r2SCAN+rVV10 gives H2 adsorbed on a full inhibitor layer of methanethiol (bound by MeSH + OH* → CH3S* + H2O; 4.5 per nm²) on amorphous Al2O3 with 7.2 OH per nm² (1.11 nm² cell) (remark: this method missed its lab check on layers' densities and losses; one patch of a glass that a learned potential made; the slab has a lower form) an adsorption energy for molecular (undissociated) adsorption, negative if favourable of -0.09 eV. ωB97M-V//r2SCAN+rVV10 predicts that the etch step *TiCl2 + *O + HF(g) + HF(g) → *TiCl2-F + *O-H + HF(g) (HF splitting its H-F bond over TiCl2 and O, with a second HF as the proton's relay) on chlorinated (110) face of rutile-phase TiO2 carrying 2.6 terminally bound and 2.6 bridge-bonded chlorine atoms per nm² (at a site where one Ti atom starts bonded to O at 1.83, O at 1.84, O at 1.96, O at 2.01, Cl at 2.47, Cl at 2.50 Å, 1.15 nm² cell) (remark: not checked against measurements; a barrierless path may exist; a higher saddle may lie on the way; includes the strain of a crowded layer; other bonds change too; sensitive to the slab's thickness; the barrier may be largely the molecule's release from another site; the product isn't quite the equation's; the saddle covers only a later part of the step; the saddle covers only part of the step) has a barrier for the reverse step, starting from the adsorbed products of 1.45 eV. r2SCAN+rVV10 gives tetragonal (P42/nmc) ZrO2 with Sc on 12.5% of the cation sites and Ta on 12.5% of the cation sites (stress-free, one quasi-random Zr24Sc4Ta4O64 cell) (remark: this method missed its lab check) a relative energy with respect to the ferroelectric Pca2_1 phase of 34.5 meV per formula unit. transition-state theory on HSE06-D3(BJ)//r2SCAN+rVV10 predicts that the reaction O-H* + Ru(EtCp)2 → O-Ru(EtCp)* + EtCpH (Ru(EtCp)2 = bis(ethylcyclopentadienyl)ruthenium) at a full inhibitor layer of butanethiol (bound by BuSH + OH* → C4H9S* + H2O; 3.1 per nm²) on amorphous Ta2O5 with 4.7 OH per nm² (1.27 nm² cell, gas at 10 Pa) (remark: not checked against measurements; from a constrained structure, not a true saddle; one patch of a glass that a learned potential made; the separated products may be too high; the slab has a lower form; with estimated vibrations) has a log10 of the net rate per site in s⁻¹ at 150 °C, for this reaction in the absence of competing ones of -13.3, a log10 of the net rate per site in s⁻¹ at 250 °C, for this reaction in the absence of competing ones of -11.1 and a log10 of the net rate per site in s⁻¹ at 350 °C, for this reaction in the absence of competing ones of -9.6. RPBE on r2SCAN geometries predicts that Ti on Ir's site at the coherent twin boundary on (111) in Ir [Fm-3m] (remark: not checked against measurements; the reference site may not be converged) has a segregation energy at the site closest to the fault plane (negative = bound) of -0.110 eV and a segregation energy at the lowest-energy site near the fault (negative = bound) of -0.140 eV. r2SCAN+rVV10 predicts that Au_3 adsorbed on F-covered α-cristobalite SiO2(101) (4.9 F/nm²) (unreacted with the surface) (remark: this method missed its lab check; the flat form isn't level) has an energy of the heaped or upright form less the flat-lying form of -0.13 eV. scalar-relativistic Hartree-Fock gives an isolated system of one neutral silicon atom and one neutral iron atom (lowest electronic state found, classical scattering by the repulsive part of the potential, by centre-of-mass energy) (remark: not checked against measurements) a momentum-transfer cross section at 100 eV of 2.99 Å², a momentum-transfer cross section at 300 eV of 1.76 Å², a momentum-transfer cross section at 1000 eV of 0.845 Å² and a momentum-transfer cross section at 3000 eV of 0.384 Å². r2SCAN meta-GGA predicts that TiRuSi [Ima2] (r2SCAN structure, axes c < a < b) has a ρ₀λ product along a (constant mean free path approximation) of 18.8 ×10⁻¹⁶ Ω m², a product of bulk resistivity and electron mean free path for current along b, with constant mean free path of 68.0 ×10⁻¹⁶ Ω m², a resistivity–mean free path product for transport along c, constant-λ approximation of 54.6 ×10⁻¹⁶ Ω m² and a ρ0λ from the directionally averaged conductivity in the constant-mean-free-path approximation of 34.8 ×10⁻¹⁶ Ω m². LAK on r2SCAN geometries predicts that an O atom (bonded to 3 In and 1 Ga; to 2 In and 1 Ga without the defect; 2.48 Å from the defect) at an O vacancy (charge +2; the missing O was bonded to 2 In and 1 Ga; nearest metals In at 2.1 Å, Ga at 2.5 Å, In at 2.6 Å, In at 3.2 Å and In at 3.3 Å) in amorphous InGaO_x (In/Ga = 1/1) (remark: such values missed their lab check; a learned potential made the glass; includes a lasting rearrangement of the glass) has a C_Q(¹⁷O) of 3.40 MHz. PBEsol + transition-state theory with r2SCAN vibrations predicts that Cu_Al–V_Al defect complex in Cu2Al3 [P-3m1] (remark: the same calculation in r2SCAN missed its lab check on diffusion in compounds; its lowest form is Cu vacancy plus 2 × Cu on Al's site; a lower path may exist) has a log10(D_defect,c / cm² s⁻¹) at 300 °C of -13.7. harmonic transition-state theory on r2SCAN+rVV10//rev-vdW-DF2 predicts that the elementary step Si2H6* → SiH3SiH2* + H* on the Si-terminated (210) surface of TiSi (cell with b < c < a) (remark: the same calculation in rev-vdW-DF2 missed its lab check on barriers; an adsorbate has partly split; the barrier may be far too high, as the path may not begin at the reactant's lowest pose) has a log10 k_fwd (s⁻¹) at 200 °C of 8.3, a log10 k_fwd (s⁻¹) at 300 °C of 9.3 and a log10 k_fwd (s⁻¹) at 400 °C of 10.0. LAK on r2SCAN geometries predicts that SnO2 (P42/mnm) heavily doped with F to 1.1×10²¹ cm⁻³ (2.08% substitution of O) (periodic array of neutral dopants, at the undoped r2SCAN lattice, no spin-orbit coupling) (remark: the same calculation in HSE06 missed its lab check) has a calculated ΔEg on doping (host-like band edges) of -0.063 eV.